Calculated properties

Sc2Si4O11 [No. 2] was studied in rVV10, where its incompressibility equals 66 GPa.

Within r2SCAN+rVV10, In4N2PAs [No. 82] (+1.5% (001) biaxial strain) is found to have a volume of 20.6 Å³/atom.

Within hybrid DFT (HSE06), CaZnGeH [P4/nmm] is found to have a calculated band gap Eg of 0.00 eV.

SiC2N4 [No. 224] (1 GPa) was studied in DFT (r2SCAN), where its lowest zone-center optical phonon frequency (negative if imaginary) equals -98.82 cm^-1, its average electronic part of the relative permittivity equals 2.476, its isotropically averaged refractive index n(λ → ∞) equals 1.573 and its signed birefringence (nε − nω) equals 0.000.

MnAu5 [P-62m] (at 9 GPa) was studied in DFT (r2SCAN), where its magnetic moment equals 0.73 Bohr magnetons per atom.

Rb2PoI6 [I4/m] was studied in DFT (PBEsol), where its volume equals 43.0 Å³/atom.

Within MACE-MPA-0 (machine-learned potential), Co2CuAl [No. 225] is found to have a lowest zone-center optical phonon frequency (negative if imaginary) of 179.3 cm^-1.

InSeS [P21/c] was studied in MS-B86bl, where its formation energy equals -0.33 eV/atom.